1. Y3P2Te in #164: DFT (r2SCAN) electron occupation of the 4d subshell per yttrium atom 2.0, electron occupation of the 3p subshell per phosphorus atom 4.0, band center ε_3p − E_F of occupied P states -3.19 eV, electron occupation of the 5s subshell per tellurium atom 1.6, band center ε_5s − E_F of occupied Te states -12.32 eV, electron occupation of the 5p subshell per tellurium atom 4.6
2. Sm2InGe2 in #127: DFT (r2SCAN) electron occupation of the 4s subshell per germanium atom 1.3, band center ε_4s − E_F of occupied Ge states -8.79 eV, electron occupation of the 4p subshell per germanium atom 2.9, band center ε_4p − E_F of occupied Ge states -2.86 eV